Simulation summary

compound	symmetry	case	theory	result
ordered Ga₀.₈Al₀.₂As	R3m, no. 160	partner: Mg(0001), face: (1 1 0)	r2SCAN+rVV10	DFT (r2SCAN+rVV10) work of adhesion to the magnesium (0001) surface 1.09 J m-2; wetting ratio W_ad/2γ with Mg(0001) (r²SCAN+rVV10) 0.77; r2SCAN+rVV10 interfacial energy with Mg(0001) 0.50 J m-2
TiNi4P2	P42/mnm	-	r2SCAN+rVV10	DFT (r2SCAN+rVV10) work of adhesion to the magnesium (0001) surface 2.52 J m-2; wetting ratio W_ad/2γ with Mg(0001) (r²SCAN+rVV10) 1.781
Zn₈Pd₄Na	I4/mmm, no. 139	partner: Mg(0001), face: (1 1 0)	r2SCAN+rVV10	DFT (r2SCAN+rVV10) work of adhesion to the magnesium (0001) surface 1.82 J m-2
cubic WNaO₃	-	-	r2SCAN+rVV10	DFT (r2SCAN+rVV10) work of adhesion to the magnesium (0001) surface 1.29 J m-2; wetting ratio W_ad/2γ with Mg(0001) (r²SCAN+rVV10) 0.908
Zr₆N₅	C2/m, no. 12	-	r2SCAN+rVV10	DFT (r2SCAN+rVV10) work of adhesion to the magnesium (0001) surface 1.27 J m-2; r2SCAN+rVV10 interfacial energy with Mg(0001) 1.26 J m-2; wetting ratio W_ad/2γ with Mg(0001) (r²SCAN+rVV10) 0.90
Hf₅Sc	P6̄2m, no. 189	-	r2SCAN+rVV10	DFT (r2SCAN+rVV10) work of adhesion to the magnesium (0001) surface 2.73 J m-2; wetting ratio W_ad/2γ with Mg(0001) (r²SCAN+rVV10) 1.926
Zr₃N₂	R3̄c, no. 167	-	r2SCAN+rVV10	DFT (r2SCAN+rVV10) work of adhesion to the magnesium (0001) surface 2.57 J m-2
Ga₄CdAs₄S	R3m, no. 160	-	r2SCAN+rVV10	DFT (r2SCAN+rVV10) work of adhesion to the magnesium (0001) surface 0.98 J m-2; r2SCAN+rVV10 interfacial energy with Mg(0001) 0.51 J m-2; wetting ratio W_ad/2γ with Mg(0001) (r²SCAN+rVV10) 0.695